Within r2SCAN+rVV10, a single Co adatom on Co(0001) at +3% biaxial strain (remark: not checked against measurements) is found to have a lowest hopping diffusion barrier of 0.056 eV.
An In atom (with a share of the trapped electrons; neighbours O at 2.11, 2.14, 2.18, 2.22 and 2.43 Å; nearest metal In at 2.79 Å; 3.56 Å from the defect) at an O vacancy holding one H (charge -1; as H on metal; the missing O was bonded to 1 In, 1 Ga and 1 Zn; nearest metals Ga at 1.9 Å, Zn at 1.9 Å, In at 2.2 Å, In at 3.5 Å and Ga at 3.5 Å) in amorphous InGaZnO_x (In/Ga/Zn molar ratio 2/1/2) was studied in r²SCAN (remark: such values missed their lab check, which had only other elements; a learned potential made the glass; it may ionize in a larger cell; metals trap two of the electrons, and in HSE06 such forms are almost never as stable as charge +1), where its C_Q(¹¹⁵In) equals -161 MHz and its ηQ equals 0.75.
Within r²SCAN, a Ga atom (bonded to 4 O; 2.85 Å from the defect) at interstitial H (charge +1; as a hydroxyl; nearest metals Ga at 2.3 Å, In at 2.7 Å, In at 2.8 Å, Ga at 2.8 Å and In at 3.0 Å) in amorphous-phase InGaZnO₄ (remark: such values missed their lab check; a learned potential made the glass) is found to have a ⁷¹Ga quadrupole coupling constant (C_Q) of -19.6 MHz and a ηQ of 0.22.
the surface reaction CH₃CH₂C(O)CHCCHC_ads → CH₃CHC(O)CHCCHC_ads + H_ads on single-crystal Ru(0001) was studied in rev-vdW-DF2 (remark: not checked against measurements), where its reaction energy at infinite separation of the adsorbed species equals -0.27 eV.
gaseous MgH(NEtMe) (name: (ethylmethylamido)hydridomagnesium) was studied in ωB97M-V without VV10//ωB97X-D3(BJ) (remark: not checked against measurements), where its orientationally averaged static electronic polarizability equals 11.6 Å3.
(benzene)(1,3-cyclohexadiene)ruthenium adsorbed on bare platinum(111) (1.07 nm² slab cell, gas phase at 10 Pa) was studied in transition-state theory on rev-vdW-DF2//r2SCAN+rVV10 (remark: this method missed its lab check on desorption; a lower, reacted state exists; its electronic state is in doubt), where its log10 of the equilibrium fractional coverage by the intact molecule at 250 °C, ignoring reactions equals -1.7.
cubic carbon [Fd-3m, no. 227] (under [221] uniaxial tensile stress) was studied in r²SCAN, where its Young's modulus E in the linear elastic regime equals 1217 GPa.
Within PBE0-D3(BJ)//ωB97X-D3(BJ), the gas-phase dissociative electron attachment e⁻ + AsH2(NEt2) → AsH2⁻ + NEt2 (remark: not checked against measurements) is found to have a 0 K thermochemical threshold energy of 0.94 eV.